Simulation summary

| Compound | Space group | Case | Theory | Remark | Result |
|---|---|---|---|---|---|
| merenskyite (PdTe2) | - | -3% (10-10) biaxial strain | LDA | - | electronic density of states near the Fermi level (within about 0.2 eV) 0.475 states/eV per atom; mean magnitude of the group velocity on the Fermi surface 6.660 10⁵ m/s; ⟨σ_∥⟩ (tension positive) -3.390 GPa |
| tetragonal Rh4ZrY3 | P4/mmm, No. 123 | +2% (001) biaxial strain | GGA-PBEsol | - | electronic density of states near the Fermi level (within about 0.2 eV) 0.633 states/eV per atom; ⟨σ_∥⟩ (tension positive) 3.127 GPa |
| monoclinic SnHgCu2S3Te | Cm, No. 8 | +3.6% shear, axes [001] and [010] | GGA-PBEsol | doubtful: the average over energy may be far from the value at the Fermi level itself, and can even change the other way | electronic density of states near the Fermi level (within about 0.2 eV) 0.068 states/eV per atom |
| tetragonal TaFeBa2O6 | P4/mmm, No. 123 | - | GGA-PBEsol | not the ground state | electronic density of states near the Fermi level (within about 0.2 eV) 0.241 states/eV per atom; spin polarization near E_F -49.92 %; highest spin moment of any atom 3.323 μ_B |